DFT results

Ca3Cu2Br8 (C2/m) was studied in HSE06, where its theoretical electronic band gap of a single layer equals 4.33 eV.
Within HSE06, AsSeS (No. 12) is found to have a theoretical electronic band gap of a single layer of 1.69 eV.
HfPbCl6 (No. 163) was studied in HSE06, where its theoretical electronic band gap of a single layer equals 5.12 eV.
Within HSE06, V2MgO2F8 (No. 12) is found to have a theoretical electronic band gap of a single layer of 5.49 eV.
PbSb2Po4 (No. 166) was studied in r2SCAN+rVV10, where its theoretical electronic band gap of a single layer equals 0.43 eV, its theoretical lowest single-layer direct bandgap equals 0.81 eV and its theoretical monolayer band gap with spin-orbit coupling equals 0.00 eV.
Within r2SCAN+rVV10, YPTeS3 (P-1) is found to have a theoretical electronic band gap of a single layer of 1.68 eV, a theoretical lowest single-layer direct bandgap of 1.83 eV and a theoretical monolayer band gap with spin-orbit coupling of 1.64 eV.
Ga2Sr3 (No. 139) was studied in r2SCAN+rVV10, where its theoretical electronic band gap of a single layer equals 0.00 eV.
Within HSE06, SnGeO3 (No. 14) is found to have a theoretical electronic band gap of a single layer of 3.40 eV.
Within HSE06, TiMn2O6 (No. 12) is found to have a theoretical electronic band gap of a single layer of 3.84 eV.
MgB2F8 (No. 12) was studied in HSE06, where its theoretical electronic band gap of a single layer equals 10.76 eV.
Within HSE06, CrSe2 (No. 160) is found to have a theoretical electronic band gap of a single layer of 0.56 eV.
Within r2SCAN+rVV10, PdSeS (No. 19) is found to have a theoretical electronic band gap of a single layer of 1.56 eV and a theoretical lowest single-layer direct bandgap of 1.79 eV.
Within r2SCAN+rVV10, InBiSeS2 (No. 11) is found to have a theoretical electronic band gap of a single layer of 1.70 eV, a theoretical lowest single-layer direct bandgap of 1.78 eV and a theoretical monolayer band gap with spin-orbit coupling of 1.49 eV.
Within HSE06, C3H2KN5O5 (No. 14) is found to have a theoretical electronic band gap of a single layer of 3.39 eV.
Within HSE06, AlScPo3 (No. 40) is found to have a theoretical electronic band gap of a single layer of 1.00 eV.
Sr2Ga (I4/mmm) was studied in r2SCAN+rVV10, where its theoretical electronic band gap of a single layer equals 0.00 eV.
TiSiTe3 (R-3) was studied in HSE06, where its theoretical electronic band gap of a single layer equals 0.68 eV.
Mn2BrCl3 (No. 12) was studied in HSE06, where its theoretical electronic band gap of a single layer equals 4.31 eV.
ULiBr4 (No. 12) was studied in HSE06, where its theoretical electronic band gap of a single layer equals 2.43 eV.
Within HSE06, Ni2MnBr6 (C2/m) is found to have a theoretical electronic band gap of a single layer of 3.07 eV.
In2ZnSeS3 (No. 10) was studied in r2SCAN+rVV10, where its theoretical electronic band gap of a single layer equals 1.84 eV and its theoretical lowest single-layer direct bandgap equals 1.90 eV.
Pu3TeBr7 (No. 156) was studied in r2SCAN+rVV10, where its theoretical electronic band gap of a single layer equals 0.95 eV, its theoretical smallest vertical gap between same-spin bands of the free-standing layer equals 0.95 eV and its theoretical monolayer band gap with spin-orbit coupling equals 0.77 eV.
Within HSE06, Mo2Ta2O11 (No. 166) is found to have a theoretical electronic band gap of a single layer of 4.19 eV.
TaNaOCl4 (No. 5) was studied in HSE06, where its theoretical electronic band gap of a single layer equals 4.19 eV.